First-principles data

compound	space group	functional	result
hexagonal Li3Sr2C6O6N6F	P63/m, hexagonal	DFT-r2SCAN	magnitude of e²qQ/h at the O site 7.61 MHz; O NQR frequency ν_NQR (highest line) 2.03 MHz; V_zz(N) 5.30 ×10²¹ V/m²; EFG asymmetry parameter η at the N site 0.90; magnitude of e²qQ/h at the N site 2.62 MHz; N NQR frequency ν_NQR (highest line) 2.55 MHz
monoclinic K2NaPbF8	P2/m, monoclinic	DFT-r2SCAN	magnitude of e²qQ/h at the Na site 3.17 MHz; Na NQR frequency ν_NQR (highest line) 1.73 MHz; V_zz(Pb) 26.8 ×10²¹ V/m²; EFG asymmetry parameter η at the Pb site 0.08
monoclinic Ti8InSb2	C2/m, monoclinic	DFT-r2SCAN	magnitude of e²qQ/h at the Sb site 54.0 MHz; Sb NQR frequency ν_NQR (highest line) 15.9 MHz
CsScCl2F2	P4/mmm	r2SCAN+rVV10	magnitude of e²qQ/h at the Sc site 15.0 MHz; Sc NQR frequency ν_NQR (highest line) 3.22 MHz; V_zz(Cl) 5.24 ×10²¹ V/m²; EFG asymmetry parameter η at the Cl site 0.00; magnitude of e²qQ/h at the Cl site 10.4 MHz; Cl NQR frequency ν_NQR (highest line) 5.18 MHz
tetragonal CsNa2PS4	I-42m, tetragonal	r2SCAN+rVV10	magnitude of e²qQ/h at the S site 32.5 MHz; S NQR frequency ν_NQR (highest line) 16.3 MHz
hexagonal Sr4Rh2CuZn	P-6m2, hexagonal	r2SCAN+rVV10	magnitude of e²qQ/h at the Zn site 22.8 MHz; Zn NQR frequency ν_NQR (highest line) 6.83 MHz
cubic Cs2CaPuCl6	Fm-3m, cubic	r2SCAN+U	magnitude of e²qQ/h at the Ca site 0.067 MHz; Ca NQR frequency ν_NQR (highest line) 0.014 MHz; V_zz(Cl) 2.83 ×10²¹ V/m²; EFG asymmetry parameter η at the Cl site 0.07; magnitude of e²qQ/h at the Cl site 5.58 MHz; Cl NQR frequency ν_NQR (highest line) 2.79 MHz
tetragonal ZrZnAl2	P4/mmm, tetragonal	DFT-r2SCAN	magnitude of e²qQ/h at the Zn site 13.9 MHz; Zn NQR frequency ν_NQR (highest line) 4.18 MHz; V_zz(Al) 2.74 ×10²¹ V/m²; EFG asymmetry parameter η at the Al site 0.02; magnitude of e²qQ/h at the Al site 9.71 MHz; Al NQR frequency ν_NQR (highest line) 2.91 MHz
orthorhombic HfVB2	Amm2, orthorhombic	DFT-r2SCAN	magnitude of e²qQ/h at the V site 1.61 MHz; V NQR frequency ν_NQR (highest line) 0.330 MHz
monoclinic CrBrCl2	C2/m, monoclinic	r2SCAN+U+rVV10	magnitude of e²qQ/h at the Br site 221 MHz; Br NQR frequency ν_NQR (highest line) 111 MHz; V_zz(Cl) -12.8 ×10²¹ V/m²; EFG asymmetry parameter η at the Cl site 0.38; magnitude of e²qQ/h at the Cl site 25.3 MHz; Cl NQR frequency ν_NQR (highest line) 13.0 MHz
tetragonal Ca4Al6CrO16	I-4, tetragonal	DFT-r2SCAN	magnitude of e²qQ/h at the Cr site 2.46 MHz; Cr NQR frequency ν_NQR (highest line) 1.23 MHz
tetragonal W2Mn5SiB2	P4/mbm, tetragonal	DFT-r2SCAN	magnitude of e²qQ/h at the B site 0.347 MHz; B NQR frequency ν_NQR (highest line) 0.173 MHz
orthorhombic CaCoNi	Imma, orthorhombic	DFT-r2SCAN	magnitude of e²qQ/h at the Ni site 12.8 MHz; Ni NQR frequency ν_NQR (highest line) 6.64 MHz; V_zz(Co) -4.90 ×10²¹ V/m²; EFG asymmetry parameter η at the Co site 0.46; magnitude of e²qQ/h at the Co site 49.7 MHz; Co NQR frequency ν_NQR (highest line) 10.4 MHz
tetragonal SrMg2ZnGe	I4mm, tetragonal	DFT-r2SCAN	magnitude of e²qQ/h at the Mg site 3.77 MHz; Mg NQR frequency ν_NQR (highest line) 1.06 MHz; V_zz(Zn) -4.42 ×10²¹ V/m²; EFG asymmetry parameter η at the Zn site 0.00; magnitude of e²qQ/h at the Zn site 13.0 MHz; Zn NQR frequency ν_NQR (highest line) 3.91 MHz
LaScPd3	P21/c	DFT-r2SCAN	magnitude of e²qQ/h at the Sc site 10.2 MHz; Sc NQR frequency ν_NQR (highest line) 2.01 MHz
trigonal KCaRhCl6	P-31c, trigonal	r2SCAN+rVV10	magnitude of e²qQ/h at the Cl site 36.0 MHz; Cl NQR frequency ν_NQR (highest line) 18.2 MHz